Calculated properties

| Formula | Space group | Method | Result |
|---|---|---|---|
| Ba2MgAg6Ga | R-3m | r²SCAN | elastic constant (C11) 79.5 GPa; elastic constant (C12) 35.8 GPa; elastic constant (C13) 35.5 GPa; elastic constant (C33) 57.8 GPa; elastic constant (C44) 10.5 GPa; elastic constant (C14) -6.4 GPa |
| CH8N3O3P | P21 | r2SCAN+rVV10 | bulk modulus 18 GPa |
| Zn2Ga2O5 | R3m | r²SCAN | shear modulus 53.0 GPa; Young's modulus 145 GPa; Poisson ratio 0.37; density 5.94 g/cm³; hydrostatic bulk modulus 184 GPa; universal anisotropy index 0.69 |
| Sc4CuC2S | P-6m2 | r²SCAN | elastic constant (C11) 217 GPa; elastic constant (C12) 78.4 GPa; elastic constant (C13) 60.5 GPa; elastic constant (C33) 194 GPa; elastic constant (C44) 37.3 GPa |
| Ba4Cu6F19 | I23 | HSE | sizes of the largest moments within atomic spheres (Cu) 0.70 μB |
| Sc2Ru5AlB2 | P4/mbm | r²SCAN | absorption of a small sphere in water (400 to 700 nm) 14 μm²/μm³; absorption of a small sphere in water (700 to 1350 nm) 7.2 μm²/μm³ |
| Sn2GeTe3 | Pm | r2SCAN+rVV10 | electron density of states mass 0.20 m_e; effective density of conduction states at 300 K 2.3e+18 per cm³; distance to the next conduction band 0.11 eV; hole mass 0.095 m_e; hole density of states mass 0.10 m_e; effective density of valence states at 300 K 7.9e+17 per cm³ |
| EuRhF6 | P-1 | r²SCAN | field gradient Vzz (Rh) 1.49 ×10²¹ V/m²; field gradient's asymmetry (Rh) 0.63 |
| YZr5O12 | P1 | HSE | computed least direct gap 2.25 eV |
| Na2Pd(SeO4)2 | P-1 | HSE | computed least direct gap 3.78 eV; computed band gap with spin-orbit coupling 3.74 eV |
| Pb8O3(B2O5)(BO3)2 | Aea2 | r²SCAN | electrons per atom (filled shells, Pb 6s) 1.8; band centre from the valence band top (filled shells, Pb 6s) -5.66 eV; electrons per atom (filled shells, Pb 6p) 1.1; band centre from the valence band top (filled shells, Pb 6p) -2.72 eV; electrons per atom (filled shells, B 2p) 1.1; band centre from the valence band top (filled shells, B 2p) -4.84 eV |
| HfRuSn | Pnma | r²SCAN | resistivity times mean free path along worst axis 119 ×10⁻¹⁶ Ω m² |